First-principles data

non-crystalline InGaZnO4 formed by cooling at 270 kelvin per picosecond, O atom (bonded to 2 Ga and 1 Zn at 1.83 to 2.03 Å), melt-quench model no. 8, without defects
functional: DFT-r2SCAN
remark: such values missed their lab check; a learned potential made the glass
C_Q (e²qQ/h) of ¹⁷O: 4.25 MHz
quadrupole asymmetry parameter η: 0.71